First-principles data

Q: What does r²SCAN+U give for Ba5Mn2Te2F10 (space group R-3m)?
A: The theoretical density is 4.75 g/cm3 and the energy relative to competing phases is 43 meV atom⁻¹.

Q: What does r²SCAN+U give for MnCa₂Cl₆ (space group C2/m)?
A: The theoretical density is 1.83 g/cm3 and the energy relative to competing phases is 24 meV atom⁻¹.

Q: What does r²SCAN+rVV10 give for BeK₄As₂ (space group R3̄m)?
A: The theoretical density is 2.22 g/cm3, the energy relative to competing phases is -48 meV atom⁻¹ and the cohesion energy is 2.51 eV atom⁻¹.

Task: estimate the DFT-r2SCAN result for Cr₃V₃Si₂ (space group R32).
Answer: theoretical density 6.35 g/cm3, energy relative to competing phases 5 meV atom⁻¹, cohesion energy 4.62 eV atom⁻¹ and electronic density of states at the Fermi level N(E_F) 0.43 per eV per atom

Q: What does r²SCANh give for Mo₂Cr₂N₅ (space group I4/mmm)?
A: The theoretical density is 6.75 g/cm3.

Task: estimate the DFT-PBE result for MnCr₂Si₆ (space group Immm).
Answer: theoretical density 5.09 g/cm3, cohesion energy 4.74 eV atom⁻¹ and electronic density of states at the Fermi level N(E_F) 0.06 per eV per atom

Task: estimate the DFT-r2SCAN result for HfTaInC (space group R3m).
Answer: theoretical density 12.30 g/cm3, cohesion energy 6.69 eV atom⁻¹ and electronic density of states at the Fermi level N(E_F) 0.248 per eV per atom

Q: What does DFT-PBE give for NaCl-type TmAs?
A: The theoretical density is 8.57 g/cm3, the energy relative to competing phases is -387 meV atom⁻¹ and the electronic density of states at the Fermi level N(E_F) is 0.106 per eV per atom.

Task: estimate the DFT-PBE result for ZnPd₂Hf₂ (space group P4/mbm).
Answer: theoretical density 11.42 g/cm3, energy relative to competing phases 56 meV atom⁻¹, cohesion energy 4.79 eV atom⁻¹ and electronic density of states at the Fermi level N(E_F) 0.79 per eV per atom

Task: estimate the DFT-r2SCAN result for TiAcLiO₄ (space group P4/nmm).
Answer: theoretical density 6.40 g/cm3 and cohesion energy 6.31 eV atom⁻¹

Task: estimate the DFT-r2SCAN result for TiMnK₂Se₄ (space group I4̄2m).
Answer: theoretical density 3.79 g/cm3 and cohesion energy 3.77 eV atom⁻¹

Q: What does DFT-r2SCAN give for InTe2O5F (space group C2221)?
A: The theoretical density is 5.86 g/cm3, the energy relative to competing phases is -1 meV atom⁻¹ and the cohesion energy is 3.94 eV atom⁻¹.

Q: What does DFT-r2SCAN give for ZnSrAs₂ (space group Imm2)?
A: The theoretical density is 5.44 g/cm3, the energy relative to competing phases is 23 meV atom⁻¹, the cohesion energy is 3.09 eV atom⁻¹ and the electronic density of states at the Fermi level N(E_F) is 0.042 per eV per atom.

Q: What does DFT-r2SCAN give for MoH (space group P63/mmc)?
A: The theoretical density is 9.24 g/cm3, the energy relative to competing phases is 10 meV atom⁻¹, the cohesion energy is 3.97 eV atom⁻¹ and the electronic density of states at the Fermi level N(E_F) is 0.38 per eV per atom.

Q: What does DFT-r2SCAN give for Rh₆ScSi₄ (space group P6̄m2)?
A: The theoretical density is 8.32 g/cm3, the energy relative to competing phases is -31 meV atom⁻¹, the cohesion energy is 6.03 eV atom⁻¹ and the electronic density of states at the Fermi level N(E_F) is 0.33 per eV per atom.

Task: estimate the r²SCAN+U result for Ni₂Cd₃F₁₂ (space group R3).
Answer: theoretical density 5.00 g/cm3 and energy relative to competing phases 37 meV atom⁻¹